PBEsol predicts that Co₃Se₄ (tricobalt tetraselenide) in C2/m, no. 12 has a mean distance from the Co site to its first shell of neighbours of 2.433 Å.